DFT results

Calculations on LaRh$_{3}$BAs (#63) with r2SCAN yield a DOS at the Fermi level of 0.38 per eV per atom.
Calculations on CsRb2TcBr8 (P2/m) with r2SCAN+rVV10 yield a DOS at the Fermi level of 0.001 per eV per atom.
Calculations on C$_{19}$H$_{17}$Cl$_{2}$PPd (#2) with r2SCAN + SOC yield a r2SCAN E$_{g}$ w/ SOC of 2.36 eV.
With r2SCAN+rVV10, we obtain for Na$_{2}$U$_{2}$HfSe$_{6}$ (#12) a distance between the nearest hafnium and selenium atoms of 2.70 Å, a distance between the nearest uranium and selenium atoms of 2.91 Å and a distance between the nearest sodium and selenium atoms of 2.96 Å.
Calculations on ZnInSn (P-1) with r2SCAN yield an electron occupation of the 3d subshell per zinc atom of 10, a DOS-weighted average of E − E$_{F}$ over occupied Zn 3d states of -7.83 eV, an electron occupation of the 5s subshell per indium atom of 1.4, a DOS-weighted average of E − E$_{F}$ over occupied In 5s states of -5.04 eV, an electron occupation of the 5p subshell per indium atom of 2.1 and a DOS-weighted average of E − E$_{F}$ over occupied In 5p states of -3.62 eV.
With r2SCAN+rVV10, we obtain for Tl$_{2}$PrBiS$_{4}$ (#10) a conduction-band density-of-states effective mass of 0.42 m_0, an effective DOS N$_{c}$ (T = 300 K) of 7e+18 per cm³, an energy separation to the next conduction band of 0.35 eV, an effective hole mass of 0.42 m_0, a DOS effective mass m*$_{DOS}$ (holes) of 0.42 m_0 and an effective valence band density of states (300 K) of 6.8e+18 per cm³.
With r2SCAN+rVV10, we obtain for K$_{2}$SrCdP$_{2}$ (#26) an enthalpy of formation of -0.74 eV/atom.
With r2SCAN+rVV10, we obtain for K$_{2}$AuAsS$_{4}$ (#11) a Pugh's ratio B/G of 2.20, a longitudinal wave speed c$_{L}$ of 3.01 km s⁻¹, a S-wave velocity V$_{S}$ of 1.60 km s⁻¹, a Debye-averaged speed of sound of 1.79 km s⁻¹, a T$_{D}$ of 179 K and a minimum lattice thermal conductivity of 0.39 W/m-K.
Calculations on Ni2ScTaO6 (R3) with HSE06 yield a calculated band-gap energy of 4.69 eV.
With r2SCAN, we obtain for CaLa$_{2}$Ir$_{9}$ (#166) a ρλ figure of merit along the worst transport axis of 18.2 ×10⁻¹⁶ Ω m².
With r2SCAN, we obtain for SrNi4SbAs2 (P4/mmm) a calculated SOC-corrected band gap of 0.00 eV.
With HSE06, we obtain for caesium hexafluoroplatinate(IV) (#225) a calculated band-gap energy of 5.01 eV.